First-principles data

Formula & Space group & System & Theory & Remark & Result \\
\hline
Ca3CoC4 & C2/m & -1% biaxial strain in the (100) plane & r²SCAN & - & density of states within about 0.2 eV of the Fermi energy 0.310 states/eV per atom; strain energy 0.806 meV atom⁻¹; average in-plane stress (tensile positive) -0.880 GPa \\
Ba$_2$Rh$_2$Zn & R$\bar{3}$m & - & HSEsol & doubtful & density of states within about 0.2 eV of the Fermi energy 0.433 states/eV per atom \\